{"formula": "amorphous SiO₂ with 4.1 OH/nm²", "case": "band of the rock of CH3 bonded to C (mixed with the rock of CH2 bonded to C and O; the highest in wavenumber of 3 such; one mode per cell) at the reacting site after the step O-H* + SiMe3(OEt) → O-SiMe2(OEt)* + CH4, 1.5 nm² supercell", "xc": "PBEsol", "remark": "not checked against measurements; one small patch, and a learned potential made the glass; the product may have lower forms", "infrared intensity (per cell, field normal to the surface) [km/mol]": 17}
{"formula": "Si(100)-(2×1) surface made up of H–Si–Si–NH₂ dimers with all NH₂ groups on one side of the row", "case": "band of the Hf-Cl stretch of Cl bonded to Hf (the lower in wavenumber of 2 such; one mode per cell) at the reacting site after the step N-H* + HfCl4 → N-HfCl3* + HCl, 1.2 nm² supercell", "xc": "r2SCAN+rVV10", "remark": "not checked against measurements; the product may have lower forms; less sure, as it couples to atoms that were held", "infrared intensity (per cell, field normal to the surface) [km/mol]": 0.1}